Calculated properties

polar orthorhombic (Pca21) ZrO2 with Sr on 3.12% of the cation sites and Nb on 6.25% of the cation sites, stress-free, one quasi-random Zr29Nb2SrO64 cell, single domain, axis 1 the long one and 3 along the polarization as counted from fluorite | r2SCAN+rVV10 (remark: not checked against measurements) | piezoelectric tensor element e33 -1.71 C m⁻² | piezoelectric tensor element e31 -1.95 C m⁻² | piezoelectric tensor element e32 -1.97 C m⁻² | piezoelectric tensor element e15 -0.25 C m⁻² | piezoelectric tensor element e24 0.82 C m⁻²